First-principles data

Within rev-vdW-DF2//r2SCAN+rVV10, the reaction H* + H* → H2(g) (recombinative desorption) at neighbouring atoms of two dimers in one row (Si-H and Si-H) on H-covered Si(001)-2×1, with one Ge atom just under the site (2.36 nm² cell) (remark: not checked against measurements) is found to have a ΔE to the non-interacting products (reaction energy) of 2.25 eV, a reaction energy to the adsorbed products, before desorption of 2.16 eV and a desorption energy of the gaseous product of 0.09 eV.